Computed values

formula, symmetry, case, functional, remark, result
SiC (silicon carbide), P63mc, "Si-site W at the Si-core 90° partial (Shockley type, basal plane), 4H polytype, Burgers vector 1/3⟨1-100⟩, line along ⟨11-20⟩, glide plane (0001), core structure: glide set, with the double-period reconstruction, one defect per 12.3 Å of line", r²SCAN, not checked against measurements, "+1/0 charge-state transition energy at the dislocation core, referenced to the bulk valence band edge 1.26 eV; 0/-1 charge-state transition energy at the dislocation core, referenced to the bulk valence band edge 2.36 eV; Fermi level above the bulk VBM at which the defect in the bulk changes between charge states +2 and +1 0.76 eV; Fermi level above the bulk VBM at which the defect in the bulk changes between charge states +1 and 0 1.34 eV"
Si, Fd-3m, "Nb on Si's site at the 90° Shockley partial, Burgers vector 1/6⟨112⟩, line along ⟨110⟩, glide plane (111), core structure: glide set, with the single-period reconstruction, one defect per 15.4 Å of line", r²SCAN, not checked against measurements, "0/-1 charge-state transition energy at the dislocation core, referenced to the bulk valence band edge 0.45 eV; Fermi level above the bulk VBM at which the defect in the bulk changes between charge states +1 and 0 0.21 eV; Fermi level above the bulk VBM at which the defect in the bulk changes between charge states 0 and -1 0.39 eV"